Simulation summary

4H-SiC (P6₃mc, No. 186), H atom occupying a C lattice site, 4H, C k site, -1 charge state, off-center H, free-carrier scattering neglected, defect concentration 1×10²⁰ cm⁻³, directionally averaged by HSE06 (partly with r2SCAN force constants) + T-matrix and Boltzmann transport (remark: the same calculation in r2SCAN missed its lab check on dopants that give free carriers; the defect's scattering is probably a little low; from a small supercell, whose images affect the defect strongly; rough, as an atom is too loosely held to be harmonic) → lattice contribution to thermal conductivity at 300 K including boundary scattering with Lb = 20 nm 23.5 W/(m K), lattice contribution to thermal conductivity at 300 K including boundary scattering with Lb = 100 nm 44.7 W/(m K), lattice contribution to thermal conductivity at 300 K including boundary scattering with Lb = 1000 nm 61.9 W/(m K)
ZnInGaO4 (R3m), As on O's site, ordered model, (1 Ga + 3 Zn)-coordinated O site, neutral, 1 unpaired electron, 1e20 defects/cm³, averaged over directions by HSE06 (partly with r2SCAN force constants) + T-matrix and Boltzmann transport (remark: the same calculation in r2SCAN missed its lab check; leaves out scattering by the defect's spin or reorientation; the real, disordered material conducts heat much less well) → lattice contribution to thermal conductivity at 300 K including boundary scattering with Lb = 20 nm 4.42 W/(m K), lattice contribution to thermal conductivity at 300 K including boundary scattering with Lb = 100 nm 6.48 W/(m K), lattice contribution to thermal conductivity at 300 K including boundary scattering with Lb = 1000 nm 9.38 W/(m K)